Calculations on Sn2Pb3Si3 (Amm2) with DFT-r2SCAN yield a maximum first-shell bond length around lead of 2.903 Å.